harmonic transition-state theory on optB88-vdW//rev-vdW-DF2 gives the reaction of adsorbed CH3OH with adsorbed F to give adsorbed CH3O and adsorbed HF on Ru(0001) pre-covered with 11.8 F atoms per nm² (1.02 nm² surface supercell) (remark: the same calculation in rev-vdW-DF2 missed its lab check on clean surfaces' barriers; only an estimate, as no saddle converged) a 200 °C forward rate constant per site at unit coverages, log10(k/s⁻¹) of 2.8, a 300 °C forward rate constant per site at unit coverages, log10(k/s⁻¹) of 4.6 and a 400 °C forward rate constant per site at unit coverages, log10(k/s⁻¹) of 5.8. HISS predicts that near-interface oxygen vacancy in a-La2O3/a-SiO2 (interface 2, depth 4.0 Å into a-La2O3, 4 lanthanum neighbors) (remark: one site in one model; shallow levels aren't counted; the defect moves or rebonds away from this site; a lower structure may be missing) has a most stable defect charge state with the Fermi energy at the amorphous La2O3 valence-band edge of 2 e and a q at EF = E_CBM of amorphous La2O3 of -2 e.